Calculated properties

crystal; system; functional; remark; result
alpha-Al2O3; Ge-for-Al substitution adjacent to a La-for-Al substitution, charge -1, atom: Al with 6 O at 1.90 to 1.94 Å, 3.2 Å from the defect; r2SCAN; -; "net Bader charge on Al in the ground state 2.52 e; Δq_Bader(Al) relative to the pristine bulk 0.00 e"
O-decorated Σ19 (116)/[1-10] STGB in BCC W; interstitial site, solute coverage 3.23 atoms/nm²; r2SCAN + Landauer transport; "this method missed its lab check on pure metals' clean boundaries; the functionals differ widely on the added resistance; may not be converged"; "impurity-induced excess boundary resistance (resistance × area) 0.010 fΩ m²; resistance-area product 1.31 fΩ m²; 1 − T̄ (T̄ = mean electron transmission probability) 53.4 %; Landauer–Büttiker conductance per unit area 0.4086 ×10¹⁵ S/m²"
monoclinic ZrO2; Ge-for-Zr substitution adjacent to a Sc-for-Zr substitution, charge 0, spin 1/2, about C1 symmetry, nucleus: Ge with 6 O at 1.86 to 2.02 Å, part of the defect, 1.86 Å from the atom with the most spin; r2SCAN on HSE06 geometries; "a lower, rearranged state exists; the isotropic part lacks core polarization"; "isotropic ⁷³Ge hyperfine constant 7.70 MHz; ⁷³Ge dipolar hyperfine constant T (A∥ = a_iso + 2T) 0.25 MHz"
amorphous Ga-Zn oxide (Ga:Zn = 1:2); "Zn atom (bonded to 4 O; 2.29 Å from the defect) at interstitial H (charge -1; as H on metal; nearest metals Zn at 1.6 Å, Zn at 1.7 Å, Zn at 2.3 Å, Zn at 2.5 Å and Ga at 2.9 Å)"; LAK on r2SCAN geometries; "such values missed their lab check; a learned potential made the glass; usually not the lowest form at this charge"; ⁶⁷Zn quadrupolar coupling constant C_Q 11.2 MHz